Computed values

HSE run on α-molybdenum diboride, Br(B), substitution level 1/16 finished: D(E) averaged from about 0.4 eV below to about 0.4 eV above EF = 0.303 states/eV per atom
r2SCAN-L run on Mg10NiRh7Bi2 (I4/mmm), dopants close together (remark: doubtful: it includes the strain energy of another functional's geometry) finished: pair interaction energy E_int (negative values indicate attraction) = 0.031 eV
r²SCAN run on InSe2, neutral Se(In) in a sheet, 24-atom supercell finished: theoretical largest eigenvalue gap in the neighborhood of the Fermi level = 0.512 eV, theoretical electronic gap between occupied and empty levels = 0.000 eV
GGA-PBEsol run on Ba3Ag2Sn2, thin (001)-oriented layer, slab thickness of about 8 Å, surface indexed in the ordered cell finished: E_vac − EF = 2.73 eV